DFT results

PBEsol gives Ni2PdSb4 (C2/m, no. 12) an average bond length from Ni to its 8 closest atoms of 2.685 Å and an average bond length from Pd to its 8 closest atoms of 2.765 Å.

PBEsol gives CuNiSn8 (C222, no. 21) an average bond length from Ni to its 8 closest atoms of 2.698 Å.